F-covered Rh(111) at a coverage of 5.4 F atoms/nm², starting from the clean surface, removal of one surface atom as Rh(g), 0.75 nm² supercell; rev-vdW-DF2//r2SCAN+rVV10 (remark: not checked against measurements; an upper bound; r2SCAN+rVV10's magnetism here may be an artefact); energy required for removal at the least strongly held site found, any ligands being taken from the surface: 6.56 eV
O/CoSi₂(111) (Si-Co-Si trilayer termination) at 16.4 O nm⁻², from the clean surface, removal of one surface atom as CoO(g), 1.10 nm² supercell; RPBE//r2SCAN+rVV10 (remark: not checked against measurements; a rebuilt layer, which a real surface needn't reach; an upper bound; r2SCAN+rVV10's magnetism here may be an artefact; the slab may be too thin); energy required for removal at the least strongly held site found, any ligands being taken from the surface: 7.56 eV
α-quartz SiO2(0001) with 9.7 F per nm², after adsorbing 4.2 HF per nm², removal of one surface atom as SiF4(g), 1.44 nm² cell; rev-vdW-DF2//r2SCAN+rVV10 (remark: not checked against measurements; a rebuilt layer, which a real surface needn't reach; an upper bound); energy required for removal at the least strongly held site found, any ligands being taken from the surface: 0.59 eV
initially unpassivated GaAs(110) with hydrogen adsorbed to an areal density of 4.4 atoms/nm², removal of one surface atom as GaH(g), 1.35 nm² supercell; HSE06//r2SCAN+rVV10 (remark: not checked against measurements; an upper bound); energy required for removal at the least strongly held site found, any ligands being taken from the surface: 4.04 eV
Ge(111), with one Cl on each top Ge atom, after adsorbing 1.6 O per nm², removal of one surface atom as GeO(g), 1.25 nm² cell; HSE06//r2SCAN+rVV10 (remark: not checked against measurements; a rebuilt layer, which a real surface needn't reach; an upper bound); energy required for removal at the least strongly held site found, any ligands being taken from the surface: 2.98 eV
F-terminated Si(111) (one F per top Si atom) with 10.4 F per nm² additionally adsorbed, removal of one surface atom as SiF3(g), 1.15 nm² supercell; r2SCAN+rVV10 (remark: not checked against measurements; a rebuilt layer, which a real surface needn't reach; an upper bound); energy required for removal at the least strongly held site found, any ligands being taken from the surface: 2.84 eV
Br-covered Mo(211) at a coverage of 12.4 Br atoms/nm², starting from the clean surface, removal of one surface atom as MoBr4(g), 0.97 nm² supercell; r2SCAN+rVV10 (remark: not checked against measurements; a rebuilt layer, which a real surface needn't reach; an upper bound; r2SCAN+rVV10's magnetism here may be an artefact); energy required for removal at the least strongly held site found, any ligands being taken from the surface: -0.26 eV
W(110) precovered with 0.5 ML O in threefold hollow sites (2×1), with 14.2 Cl/nm² then adsorbed, removal of one surface atom as WCl3(g), 1.13 nm² supercell; r2SCAN+rVV10 (remark: not checked against measurements; a rebuilt layer, which a real surface needn't reach; an upper bound); energy required for removal at the least strongly held site found, any ligands being taken from the surface: 2.57 eV
restructured fluorinated hexagonal-La₂O₃(0001) slab with F, after HF adsorption at 6.7 per nm², removal of one surface atom as H2O(g), 1.20 nm² supercell; RPBE//r2SCAN+rVV10 (remark: not checked against measurements; a rebuilt layer, which a real surface needn't reach; an upper bound); energy required for removal at the least strongly held site found, any ligands being taken from the surface: 0.52 eV
initially bare ZrN (100) (7.2 nm⁻² N → O), removal of one surface atom as ZrO2(g), 0.84 nm² supercell; rev-vdW-DF2//r2SCAN+rVV10 (remark: not checked against measurements; an upper bound); energy required for removal at the least strongly held site found, any ligands being taken from the surface: 8.15 eV
NH₂/H-terminated GaN(10-10) (NH₂ on every top Ga, H on every top N) with 8.1 HF nm⁻² adsorbed, removal of one surface atom as GaF3(g), 0.99 nm² supercell; r2SCAN+rVV10 (remark: not checked against measurements; an upper bound); energy required for removal at the least strongly held site found, any ligands being taken from the surface: 4.56 eV
Si₀.₅Ge₀.₅(100) with the buckled-dimer p(2×2) reconstruction, originally bare, with an adsorbed Br density of 9.8 atoms nm⁻², removal of one surface atom as SiBr3(g), 1.23 nm² supercell; r2SCAN+rVV10 (remark: not checked against measurements; a rebuilt layer, which a real surface needn't reach; an upper bound; one random arrangement of the alloy); energy required for removal at the least strongly held site found, any ligands being taken from the surface: 2.58 eV
initially clean m-ZrO₂(001) with 8.4 HCl/nm² adsorbed (rearranged structure), removal of one surface atom as H2O(g), 1.07 nm² supercell; rev-vdW-DF2//r2SCAN+rVV10 (remark: not checked against measurements; a rebuilt layer, which a real surface needn't reach; an upper bound); energy required for removal at the least strongly held site found, any ligands being taken from the surface: 1.28 eV
restructured a-Si₃N₄ bearing F and NH, with 1.7 N nm⁻² each replaced by 3 F, removal of one surface atom as SiF4(g), 1.16 nm² supercell; rev-vdW-DF2//r2SCAN+rVV10 (remark: not checked against measurements; a rebuilt layer, which a real surface needn't reach; an upper bound; one patch of a glass that a learned potential made); energy required for removal at the least strongly held site found, any ligands being taken from the surface: 2.73 eV
initially bare Au(111), after adsorbing 4.6 O per nm², removal of one surface atom as AuO(g), 0.87 nm² cell; rev-vdW-DF2//r2SCAN+rVV10 (remark: not checked against measurements; a rebuilt layer, which a real surface needn't reach; an upper bound); energy required for removal at the least strongly held site found, any ligands being taken from the surface: 3.80 eV
initially bare diamond(100), with symmetric dimers (2×1), after adsorbing 7.9 HCl per nm², removal of one surface atom as CCl2(g), 1.01 nm² supercell; HSE06//r2SCAN+rVV10 (remark: not checked against measurements; an upper bound; r2SCAN+rVV10's magnetism here may be an artefact); energy required for removal at the least strongly held site found, any ligands being taken from the surface: 9.39 eV
Cl-covered Ru(10-10) at a coverage of 8.7 Cl atoms/nm², starting from the clean surface, removal of one surface atom as Ru(g), 0.92 nm² supercell; r2SCAN+rVV10 (remark: not checked against measurements; an upper bound; r2SCAN+rVV10's magnetism here may be an artefact); energy required for removal at the least strongly held site found, any ligands being taken from the surface: 7.30 eV
originally bare NbN(100) in which 2.6 N per nm² were replaced by 3 Cl apiece, removal of one surface atom as NbCl5(g), 0.78 nm² supercell; r2SCAN+rVV10 (remark: not checked against measurements; an upper bound); energy required for removal at the least strongly held site found, any ligands being taken from the surface: 6.04 eV
4H-SiC(000-1)–H (one H per topmost C) after Br substitution at 6.1 sites per nm², removal of one surface atom as SiBr4(g), 0.98 nm² supercell; r2SCAN+rVV10 (remark: not checked against measurements; an upper bound; on the hexagonally stacked one of this polytype's two terraces); energy required for removal at the least strongly held site found, any ligands being taken from the surface: 4.05 eV
reconstructed fluorinated monoclinic HfO₂(-111) surface bearing F, after adsorption of 4.6 HF/nm², removal of one surface atom as HfF4(g), 1.31 nm² supercell; r2SCAN+rVV10 (remark: not checked against measurements; a rebuilt layer, which a real surface needn't reach; an upper bound); energy required for removal at the least strongly held site found, any ligands being taken from the surface: 2.14 eV
reorganized amorphous Al₂O₃ surface with OH termination after HF adsorption to a coverage of 1.8 nm⁻², removal of one surface atom as H2O(g), 1.11 nm² supercell; RPBE//r2SCAN+rVV10 (remark: not checked against measurements; a rebuilt layer, which a real surface needn't reach; an upper bound; one patch of a glass that a learned potential made); energy required for removal at the least strongly held site found, any ligands being taken from the surface: 0.47 eV
initially unpassivated InP(110) with chlorine adsorbed to an areal density of 2.7 atoms/nm², removal of one surface atom as InCl3(g), 1.47 nm² supercell; HSE06//r2SCAN+rVV10 (remark: not checked against measurements; a rebuilt layer, which a real surface needn't reach; an upper bound); energy required for removal at the least strongly held site found, any ligands being taken from the surface: 4.51 eV
bare tetragonal SrTiO₃(001), SrO-ended, after 5.0 O per nm² were each replaced by 2 Cl, removal of one surface atom as SrCl2(g), 1.21 nm² supercell; HSE06//r2SCAN+rVV10 (remark: not checked against measurements; a rebuilt layer, which a real surface needn't reach; an upper bound); energy required for removal at the least strongly held site found, any ligands being taken from the surface: 2.54 eV
rearranged form of bare C54-TiSi2(001), after adsorbing 15.3 F per nm², removal of one surface atom as SiF4(g), 1.57 nm² cell; RPBE//r2SCAN+rVV10 (remark: not checked against measurements; a rebuilt layer, which a real surface needn't reach; an upper bound); energy required for removal at the least strongly held site found, any ligands being taken from the surface: -0.70 eV
initially bare Pd(111), after adsorbing 30.5 F per nm², removal of one surface atom as PdF2(g), 0.79 nm² cell; RPBE//r2SCAN+rVV10 (remark: not checked against measurements; a rebuilt layer, which a real surface needn't reach; an upper bound; its electronic state is in doubt); energy required for removal at the least strongly held site found, any ligands being taken from the surface: 1.89 eV
H-covered Ir(111) at a coverage of 15.7 H atoms/nm², starting from the clean surface, removal of one surface atom as IrH(g), 0.76 nm² supercell; r2SCAN+rVV10 (remark: not checked against measurements; an upper bound); energy required for removal at the least strongly held site found, any ligands being taken from the surface: 8.57 eV
HBr/anatase-TiO₂(001) (coverage 7.0 nm⁻², clean starting surface), removal of one surface atom as H2O(g), 1.28 nm² supercell; r2SCAN+rVV10 (remark: not checked against measurements; a rebuilt layer, which a real surface needn't reach; an upper bound; the starting surface has a lower form); energy required for removal at the least strongly held site found, any ligands being taken from the surface: 1.18 eV
initially bare MgO(100), after replacing 5.7 O per nm² by 2 Br each, removal of one surface atom as MgBr2(g), 1.41 nm² cell; RPBE//r2SCAN+rVV10 (remark: not checked against measurements; a rebuilt layer, which a real surface needn't reach; an upper bound); energy required for removal at the least strongly held site found, any ligands being taken from the surface: 1.57 eV
F-covered Nb(110) at a coverage of 1.1 F atoms/nm², starting from the clean surface, removal of one surface atom as Nb(g), 0.92 nm² supercell; RPBE//r2SCAN+rVV10 (remark: not checked against measurements; an upper bound); energy required for removal at the least strongly held site found, any ligands being taken from the surface: 7.31 eV
initially bare monoclinic WO3(001), after replacing 3.7 O per nm² by 2 Cl each, removal of one surface atom as WO2Cl2(g), 1.08 nm² cell; HSE06//r2SCAN+rVV10 (remark: not checked against measurements; an upper bound); energy required for removal at the least strongly held site found, any ligands being taken from the surface: 2.42 eV